Computed values

formula	symmetry	theory	formation energy per oxygen atom in the random phase approximation [eV]
strontium dioxide	Immm	derived from the RPA on formation and cohesion (on r2SCAN's orbitals)	-3.24
yttrium indate	Pnma	derived from the RPA on formation and cohesion (on r2SCAN's orbitals)	-4.75